Computed values

r2SCAN on r2SCAN+rVV10 geometries run on vacuum-separated ZrO₂ (-111) slab containing 6 cation layers and constructed from the monoclinic structure (space group P21/c), bare, doped with 2 N for O and 1 O vacancy per 44 Å² cell, dopants in the second cation layer (remark: the same calculation in r2SCAN+rVV10 missed its lab check) finished: segregation energy (mid-slab reference, negative values favourable) = -0.138 eV per N
one-shot HSE06 on r2SCAN+rVV10 orbitals and geometries run on vacuum-separated HfO₂ (101) slab containing 6 cation planes and constructed from the tetragonal structure (space group P42/nmc), indexed on a 3.6 × 3.6 × 5.2 Å cell, bare, doped with 1 N for O and 1 F for O per 45 Å² cell, dopants in the outermost cation layer (remark: the same calculation in r2SCAN+rVV10 missed its lab check; the doped film is only metastable; the doped film is only metastable with the dopants in the middle) finished: segregation energy (mid-slab reference, negative values favourable) = -1.003 eV per N
one-shot HSE06 on r2SCAN+rVV10 orbitals and geometries run on vacuum-separated Hf₀.₅Zr₀.₅O₂ (-111) slab containing 6 cation layers and constructed from the monoclinic structure (space group P21/c), Hf and Zr in alternate planes, bare, doped with 2 N for O and 1 O vacancy per 44 Å² cell, dopants in the outermost cation layer (remark: the same calculation in r2SCAN+rVV10 missed its lab check) finished: segregation energy (mid-slab reference, negative values favourable) = -0.465 eV per N